## WSSe [Cm], +0.8% biaxial strain in the (100) plane
PET-MAD-S 1.6+D3(BJ) (machine-learned potential) results
volume per atom: 20 Å³ per atom

## K2PtH4 [I4/mmm], -1.6% uniaxial strain along [100]
PBEsol results
E(ε) − E(0): 0.369 meV atom⁻¹
uniaxial stress σ (positive in tension): -0.330 GPa

## trigonal B2AlSb3 [P3m1]
MACE-MPA-0 (machine-learned potential) results
volume per atom: 22 Å³ per atom

## orthorhombic Cd3HgSTe3 [Imm2]
Stillinger-Weber (force field) results
bulk elastic modulus: 47 GPa

## hcp zirconium, (0001) plane strained biaxially by -2.4%
PET-MAD-S 1.6 (machine-learned potential) results
lowest zone-center optical phonon frequency (negative if imaginary): 83.15 1/cm

## zinc blende beryllium selenide, strained +1.5% in shear between [110] and [001]
PBE results
E(ε) − E(0): 0.802 meV atom⁻¹
shear stress: 0.997 GPa

## rhombohedral indium sulfide [R-3]
r²SCAN results
calculated energy gap: 1.0 eV
measured: In2S3 (β, I41/amd): band gap 2.1 eV (indirect)

## rhombohedral Sc4YAl2N7 [R3m]
optB88-vdW results
calculated minimum direct energy gap: 1.071 eV